Computed values

Task: estimate the HISS result for O vacancy near the amorphous Y2O3/amorphous SiO2 interface (at a depth of 3.0 Å in amorphous SiO2 from interface 1, 2-fold coordinated by Si) (remark: one site in one model; a nearby site is lower; a lower state of another sort isn't counted; includes a wider rearrangement of the stack; not converged with the cell's size; the same calculation in HSE06 missed its lab check).
Answer: thermodynamic transition level ε(+2/0) relative to the valence band maximum of amorphous Y2O3 2.36 eV